Calculated properties

At the SG4 level, TaKSe2 (P63/mmc, hexagonal) shows an effective mass of electrons of 0.65 m0.
According to r²SCAN, MoTi3Si4 (Pm, monoclinic) (-1.5% equibiaxial strain in (001)) has a longest Ti–X distance (X = first-shell neighbor) of 2.755 Å and an out-of-plane strain ε_⊥ for the (001) orientation of 1.477 %.
According to r²SCAN, MnNi5 (P-62m) has a lowest zone-centre optic mode frequency (negative when imaginary) of 145.0 cm^-1.
According to HSE, Pd3AgNb6 (Amm2, orthorhombic) has a density of states within about 0.2 eV of the Fermi energy of 0.544 states/eV per atom.
At the HSE level, RbCsSb2O5 (P1, triclinic) shows a calculated energy band gap of 4.52 eV.
At the G0W0+BSE level, fluorite-type strontium dichloride shows a ground-state direct-exciton binding energy of 0.807 eV and a 589 nm refractive index with excitonic contributions included of 1.800. Experimentally, SrCl2 (Fm-3m) has a refractive index of 1.65 (at 589 nm).
At the OFR2 level, PdCr2Te6 (P-31m, trigonal) (4 GPa) shows a density of states within about 0.2 eV of the Fermi energy of 0.395 states/eV per atom, a spin polarization P close to the Fermi level of 33.46 % and a largest atomic spin magnetic moment of 2.771 μB.
According to MS2, Fr2AgCl6 (Fm-3m) has a calculated energy band gap of 0.00 eV.
According to r²SCAN, Ni7Ca3SiGe (R-3m, rhombohedral) (R-3m atomic arrangement with 0% mixed pairs) has an atomic volume of 14.8 Å³/atom.
According to GGA-PBEsol, BaLaCuS2Se (Cmcm) has an effective mass of electrons of 0.77 m0.
At the PET-MAD-S 1.6 (machine-learned potential) level, Cu2PtAg (P2/c, monoclinic) ((001)-plane biaxial strain: +2%, cell clamped out of plane) shows a strain energy per atom of 11.16 meV/atom and an average in-plane stress (σ_xx + σ_yy)/2 (tensile > 0) of 5.921 GPa.
According to HSE, Hf2Zr2CrN5 (Immm) (spins alternating (001) planes) has a density of states within about 0.4 eV of the Fermi energy of 0.240 states/eV per atom and a largest atomic spin magnetic moment of 2.877 μB.
At the MACE-MPA-0 (machine-learned potential) level, MnNi2Ga3 (P4/mmm) (remark: not the ground state) shows a ΔH_f of -0.30 eV per atom.
According to LDA, AgNiZrSi2 (I-4m2, tetragonal) has an atomic volume of 14.7 Å³/atom.
At the GGA-PBEsol level, SnPt2GeSe2 (P21, monoclinic) (-1.5% equibiaxial strain in (001)) shows an atomic volume of 19.0 Å³/atom.
According to MS-B86bl, SnSi6C3Ge4 (Cm, monoclinic) (+1.5% [100] uniaxial strain) has a reflectance at 589 nm of 50.95 %, an index of refraction at 589 nm of 4.334, an extinction coefficient κ (λ = 589 nm) of 2.626, an index of refraction at 193 nm of 1.400 and an extinction coefficient κ (λ = 193 nm) of 2.287.